Compound; Case; Theory; Shortest Ru-Si contact [Å]; Shortest Ru-Co contact [Å]; Bader charge q_B of the Ru impurity [e]; Grain boundary expansion relative to the clean boundary, measured along the boundary normal [Å]
Ru substituting for Si at the Σ9 (221)[1-10] symmetric tilt grain boundary in fluorite CoSi2; 2.36 solute atoms per nm²; r2SCAN meta-GGA; 2.42; 2.61; -0.58; -0.10